Crystal	Space group	System	Functional	Remark	Result	measured
trigonal SnHf2S5Se	P3m1	-	PET-OMat-S+D3(BJ) (machine-learned potential)	-	formation energy -1.3 eV/atom	-
monoclinic PtSnS2Se2	Pm	-	HSE06+D3(BJ)	-	calculated band gap 1.1 eV	-
Pd3ZnO6	Cmmm	-1% uniaxial strain along [010]	WC	-	calculated band gap 0.2 eV	-
trigonal GaIn3As2Sb2	P3m1	-	r²SCAN	-	lattice constant a 4.394 Å; lattice constant c 14.53 Å; density 5.517 g/cm³; mean distance to the nearest neighbour 2.652 Å	-
tetragonal ZrCdN2	I4_1/amd	under uniaxial strain of +1.5% in the [001] direction	HSE	-	mean transverse strain -0.394 %	-
hexagonal PuS	P6_3/mmc	from an initial WZ structure	r²SCAN	-	density of states within about 0.2 eV of the Fermi level 1.933 states/eV per atom; mean Fermi velocity 0.791 10⁵ m/s; spin polarisation near the Fermi level 96.45 %; largest spin moment on one atom 5.565 μB; energy relative to the Pm-3m structure 127.3 meV/atom	-
Pt2Ni9Ge	I4/mmm	I4/mmm order with 56% unlike pairs	r²SCAN	-	formation energy -0.1 eV/atom	-
ScZrBi	I4/mmm	-4.5% biaxial strain in the (110) plane, other dimensions held	r²SCAN	-	density of states within about 0.2 eV of the Fermi level 0.944 states/eV per atom; energy relative to the unstrained cell 70.42 meV/atom; mean in-plane stress, positive in tension -11.52 GPa	-
orthorhombic Li5NI2	Immm	in the unit cell of Li5NBr2	LAK	doubtful	hole mass (harmonic mean over directions) 3.108 m_e	-
orthorhombic Ga2Na2SeTe3	Fmm2	-2.4% biaxial strain parallel to (010)	SevenNet-l3i5 (machine-learned potential)	-	volume 27 Å³/atom	-
Ba5Sb2OSe	P4/mmm	-	SevenNet-0 (machine-learned potential)	-	shear modulus (Hill average) 14.22 GPa; Young's modulus (Hill average) 36.62 GPa; elastic constant C11 50.99 GPa; elastic constant C12 21.15 GPa; elastic constant C13 18.22 GPa; elastic constant C33 42.56 GPa	-
orthorhombic MoSi3C4	Pmm2	atomic ordering with Pm symmetry	HSE	-	density of states within about 0.4 eV of the Fermi level 0.162 states/eV per atom	-
monoclinic Ti2ZrSe6	C2/m	-2% biaxial strain parallel to (001)	r2SCAN+D3(BJ)	-	lattice constant a 15.90 Å; lattice constant b 3.558 Å; lattice constant c 7.749 Å; density 5.210 g/cm³; mean distance to the nearest neighbour 2.563 Å; shortest distance from Se to its first shell of neighbours 2.533 Å	-
tetragonal FeMo4	I4/m	-	r²SCAN	-	formation energy 0.1 eV/atom	-
hexagonal GaCuHf	P-62m	-	GGA-PBEsol	-	bulk modulus 146 GPa	-
orthorhombic Zr2TiC2	Immm	+1% biaxial strain parallel to (001)	HSE12	-	density of states within about 0.2 eV of the Fermi level 0.356 states/eV per atom; energy relative to the unstrained cell 3.925 meV/atom; mean in-plane stress, positive in tension 4.298 GPa	-
HfZrAg	P4/mmm	-	r²SCAN	-	formation energy -0.1 eV/atom	-
tetragonal RuNiSmGe2	I-4m2	-	HSE	doubtful: the run may have ended in a false, metastable or unconverged electronic or spin state	net magnetic moment 1.2 μB/atom	-
tetragonal In2AgMnTe4	I-42m	-	LDA	-	density of states within about 0.2 eV of the Fermi level 0.358 states/eV per atom; spin polarisation near the Fermi level -79.81 %; largest spin moment on one atom 3.719 μB	-
cubic Hg3BeS4	P-43m	-	GGA-PBEsol	-	bulk modulus 68 GPa	-
monoclinic Sn5Co2Y4	C2/m	+0.5% biaxial strain parallel to (010)	GGA-PBEsol	-	volume 23 Å³/atom	-
Na2PdO3	C2/m	-	GGA-PBEsol	-	lattice constant a 5.380 Å; lattice constant b 9.320 Å; lattice constant c 5.600 Å; density 5.013 g/cm³; mean distance to the nearest neighbour 2.113 Å; β of the conventional cell 109.0 °	Na2PdO3 (hexagonal, α-NaFeO2 type, R-3m): density = 4.92 g/cm³ (X-ray density, X-ray diffraction)
tetragonal LiSrTeF	P4/nmm	-	mBEEF	doubtful	hole mass (harmonic mean over directions) 0.724 m_e	-
Zr2PdCu	P4/mmm	-	PET-OMAD-S (machine-learned potential)	-	volume 17 Å³/atom	-
orthorhombic Cu2Ca3O5	Immm	+0.5% biaxial strain parallel to (010)	PET-MAD-S 1.6 (machine-learned potential)	-	volume 12 Å³/atom	-
monoclinic C3ClN	P2_1/m	under 4.5 GPa pressure	DSH	-	calculated smallest direct gap 5.626 eV	-
monoclinic Pd5Si2	C2/c	under 8 GPa pressure	GGA-PBEsol	-	volume 14 Å³/atom	-
triclinic C3H3N7S3	P-1	under 4.5 GPa pressure	PBEsol+D3	-	hole mass (harmonic mean over directions) 2.067 m_e	-
rhombohedral Al3Pt2Co3	R-3m	in the unit cell of Co3Pt2Ni3	r²SCAN	-	mean distance to the nearest neighbour 2.421 Å; mean distance from the Al site to its 8 nearest neighbours 2.521 Å	-
orthorhombic IrF4	Fdd2	under 7.5 GPa pressure	GGA-PBEsol	-	net magnetic moment 0.2 μB/atom	-
Rb2TaNbO6	Imm2	-	GGA-PBEsol	-	mean electron effective mass 0.48 m_e	-
Cr4CoNiB4	Pmmm	-2% biaxial strain in the (100) plane	r²SCAN	-	density of states within about 0.2 eV of the Fermi level 0.643 states/eV per atom; energy relative to the unstrained cell 10.53 meV/atom; mean in-plane stress, positive in tension -9.990 GPa	-